the reaction MoH2Cp2* → MoHCp2* + H* on Mo(110) precovered with 1.7 (Cp) per nm², 1.75 nm² cell by rev-vdW-DF2 → Mo–H distance in the transition state, breaking bond 2.35 Å, absolute value of the transition-state imaginary frequency, frozen slab 496 1/cm, Q_ads^TS (Bader, net) -1.79 e, zero-point energy correction to the forward activation energy -0.04 eV